compound, case, method, remark, result
splitting of surface-bound NH into hydrogen and nitrogen adatoms on the (111) face of iridium already carrying 7.8 NH per square nanometer, supercell area of 1.03 nm², optB88-vdW//rev-vdW-DF2, not checked against measurements, reaction energy (each species adsorbed separately) -0.14 eV
splitting of surface-bound Si2H6 into 2 surface-bound SiH3 fragments on molybdenum(110) with a pre-existing fluorine coverage of 10.7 atoms per nm², supercell area of 1.12 nm², optB88-vdW//rev-vdW-DF2, "not checked against measurements; the layer rearranges into a higher form than its reference, and a lower one may exist; an adsorbed state may be short-lived; it may split as it lands; the layer has a lower arrangement that the search missed", reaction energy (each species adsorbed separately) -2.57 eV
amorphous SiO2 with 4.1 OH per nm², "etch step (*O)3SiF + H2O(g) + H2O(g) → (*O)2SiF(OH) + *OH + H2O(g) (H2O breaking the Si-O back bond, with a second H2O as the proton's relay), at the Si that starts bonded to F at 1.58, O at 1.60, O at 1.61 and O at 1.63 Å, whose 1.61 Å bond breaks, 1.45 nm² cell", HSE06-D3(BJ)//r2SCAN+rVV10 with a CCSD(T) cluster correction, "not checked against measurements; one patch of a glass that a learned potential made; one site of one small amorphous model; other bonds change too; the reference surface relaxed to a lower form; the surface is metastable, as it has a lower form", "reaction energy (from the separated reactants to the separated products) -1.28 eV; reaction energy (from the separated reactants to the adsorbed products, before desorption) -1.74 eV; desorption energy of the gaseous product 0.46 eV"
"TiSi(210) surface reaction SiH2CH3* → SiHCH3* + H* (Si-terminated slab, cell edges b < c < a)", -, rev-vdW-DF2, not checked against measurements, reaction energy (each species adsorbed separately) 0.13 eV
the reaction H2* + Cl* → HCl* + H* on Al-terminated Al3Ti(110), -, optB88-vdW//rev-vdW-DF2, not checked against measurements, reaction energy (each species adsorbed separately) 1.15 eV
the reaction Ta(N(CH3)2)3N* → Ta(N(CH3)2)3* + N* on N-terminated ε-TaN(10-11), -, r2SCAN+rVV10//rev-vdW-DF2, this method puts whole depositions too far uphill, reaction energy (each species adsorbed separately) 0.79 eV
reaction SiHOCH(CH2N(CH3)2)(CH3)* → dmap* + SiH* on Ni/Si-terminated NiSi(010) (axes b < a < c), dmap: 1-dimethylamino-2-propoxide, RPBE//rev-vdW-DF2, not checked against measurements, reaction energy (each species adsorbed separately) -0.47 eV
clean Ge(001)-(2×1) with a top layer of P, "reaction 2 P (top layer) → P2(g) + a dimer vacancy (desorption of a group V dimer) at the two atoms of one dimer (bare P and bare P), 2.56 nm² supercell", r2SCAN+rVV10, not checked against measurements; for the first to leave a perfect terrace, reaction energy (to the separated products) 4.64 eV
otherwise clean silicon (001)-(2×1) surface, "reaction H* + Cl* → HCl(g) (recombinative desorption) at neighbouring atoms of two dimers in one row (Si-H and Ge-Cl), 2.36 nm² supercell", HSE06-D3(BJ)//r2SCAN+rVV10, "not checked against measurements; a state with two lone dangling bonds may have a lower, spin-polarized form", reaction energy (to the separated products) 2.04 eV
reaction Pt(Cp)* → Pt(cyclo[CCHCHCHCH])* + H* on Si-terminated PtSi(011) (axes b < a < c), -, rev-vdW-DF2, this method puts whole depositions too far uphill, reaction energy (each species adsorbed separately) -0.23 eV
the reaction O2* → 2 O* on Ru(0001) precovered with 2.9 tmm per nm², "1.02 nm² cell, tmm: trimethylenemethane", optB88-vdW//rev-vdW-DF2, not checked against measurements; an adsorbed state may be short-lived, reaction energy (each species adsorbed separately) -3.52 eV
clean copper (111) surface, "reaction Zr(NMe2)4 → C8H23N4Zr* + H* (by C-H scission; Zr(NMe2)4 = tetrakis(dimethylamido)zirconium) at a full inhibitor layer of butanethiol (bound by BuSH → C4H9S* + ½ H2; 6.1 per nm²), less one molecule per cell,, surface cell area 1.48 nm²", r2SCAN+rVV10, "not checked against measurements; a product has no bond to the surface, and might desorb", reaction energy (from the separated reactants to the adsorbed products) 0.51 eV
SiH3Br_ads → SiH2Br_ads + H_ads on silicon-terminated tetragonal WSi2(112), -, r2SCAN+rVV10//rev-vdW-DF2, not checked against measurements, reaction energy (each species adsorbed separately) -1.35 eV
*SiI2N(CH3)2 → *SiIN(CH3)2 + *I on C54-TiSi2(111) (Si-terminated), -, rev-vdW-DF2, not checked against measurements, reaction energy (each species adsorbed separately) -0.06 eV
dissociation of adsorbed SiH3N(CH3)2 into adsorbed N(CH3)2 and SiH3 on the Si-terminated Mo5Si3(110) surface, -, rev-vdW-DF2, not checked against measurements, reaction energy (each species adsorbed separately) -0.88 eV
AlH(CH3)2Br* + TaBr4* → Ta(CH3)Br4* + AlH(CH3)Br* step on the (110) surface of Al3Ta with Al termination, -, optB88-vdW//rev-vdW-DF2, this method puts whole depositions too far uphill, reaction energy (each species adsorbed separately) 0.68 eV
amorphous HfO2, "reaction Hf-O + NH3 → Hf-NH2 + H-O of one molecule with one Hf-O bond, lowest found in a search over such bonds", r2SCAN on r2SCAN+rVV10 geometries, the same calculation in r2SCAN+rVV10 missed its lab check on reaction energies; a learned potential made the glass; the search is unsure in glasses with a metal; the attacked bond doesn't fully break, "reaction energy (from the free gas and the empty glass, negative if favourable) -0.10 eV"
the reaction MoO(OH)* → MoO2* + H* on Mo/N-terminated β-Mo2N(001), -, r2SCAN+rVV10//rev-vdW-DF2, this method puts whole depositions too far uphill, reaction energy (each species adsorbed separately) -0.49 eV
"silicon (100) surface, 2×1 dimer reconstruction, with one hydrogen atom on each dimer atom", "reaction Si-H* + MoO2Cl2 → Si-MoO2Cl* + HCl (with one of its O inserted into a bond of the surface), surface cell area 1.18 nm²", r2SCAN+rVV10, not checked against measurements; a structure isn't fully relaxed; other bonds change too, reaction energy (from the separated reactants to the separated products) 0.76 eV; desorption energy of the gaseous product 0.55 eV
the reaction AlH2(Cp)* → AlH(Cp)* + H* on Al-terminated RuAl(100), -, RPBE//rev-vdW-DF2, this method puts whole depositions too far uphill, reaction energy (each species adsorbed separately) 0.66 eV
reaction CH3CC(a) → CH2CC(a) + H(a) on RhSi(011) in the MnP structure with Si termination (axes b < a < c), -, optB88-vdW//rev-vdW-DF2, not checked against measurements, reaction energy (each species adsorbed separately) 0.76 eV
a-SiCN:H with 39 at.% H (modeled as Si36N22C28H54), "reaction Si-H + HBr → Si-Br + H2 of one molecule with one Si-H bond, one site selected as typical, initial bond length 1.47 Å, attacked Si linked to 1 H and 3 N, leaving-group H to 1 Si", r2SCAN on r2SCAN+rVV10 geometries, the same calculation in r2SCAN+rVV10 missed its lab check on reaction energies; the glass is a bond-switching model, "reaction energy (from the free gas and the empty glass, with the by-product removed to the gas, negative if favourable) -0.28 eV"
bare MgO(100), "ligand transfer O* + SO2Cl2 → O-SO2Cl* + Cl*, which hands Cl to a top Mg atom (originally bonded to 5 O), 1.41 nm² cell", ωB97M-V//r2SCAN+rVV10, not checked against measurements; the ligand ends on another atom, reaction energy (from the separated reactants to the product) -1.75 eV
"otherwise uncovered Si(001)-2×1 surface, one Sn atom buried just below the reacting site", "reaction H* + H* → H2(g) (recombinative desorption) at neighbouring atoms of two dimers in one row (Si-H and Si-H), 2.36 nm² supercell", rev-vdW-DF2//r2SCAN+rVV10, not checked against measurements, "reaction energy (to the separated products) 1.38 eV; reaction energy (to the adsorbed products, before desorption) 1.30 eV; desorption energy of the gaseous product 0.07 eV"